First-principles data

DD-PBE0 on HSE06 geometries predicts that Hf on Al's site next to Hf on Al's site in alpha-Al2O3 (R-3c) (charge +1, spin 1/2, about D3 symmetry) has a sum of Al atomic spin populations of 0.02 electrons, a sum of Hf atomic spin populations of 0.68 electrons and a sum of O atomic spin populations of 0.30 electrons.

PBEsol on HSE06 geometries gives Ca on Al's site next to S on N's site in wurtzite AlN (P63mc) (charge +1, spin 1/2, about Cs symmetry) a sum of Al atomic spin populations of 0.02 electrons, a sum of Ca atomic spin populations of 0.04 electrons, a sum of N atomic spin populations of 0.94 electrons and a sum of S atomic spin populations of 0.00 electrons.

r2SCAN on HSE06 geometries predicts that the aluminum-scandium pair ($\mathrm{Al_{Hf}}$–$\mathrm{Sc_{Hf}}$) in baddeleyite-type hafnium dioxide (defect charge -1, electron spin 1/2, point symmetry ~C1) (remark: this charge is never the stable one) has a sum of Al atomic spin populations of -0.01 electrons, a sum of Hf atomic spin populations of -0.02 electrons, a sum of O atomic spin populations of 1.02 electrons and a sum of Sc atomic spin populations of 0.01 electrons.

r2SCAN on HSE06 geometries gives aluminum incorporated on the germanium sublattice in alpha-quartz germanium oxide (P3$_{1}$21, no. 152) (defect charge 0, electron spin 1/2, point symmetry ~C1) (remark: HSE06, which gave the structure, may spread the hole too far) a sum of Al atomic spin populations of -0.01 electrons, a sum of Ge atomic spin populations of -0.02 electrons and a sum of O atomic spin populations of 1.03 electrons.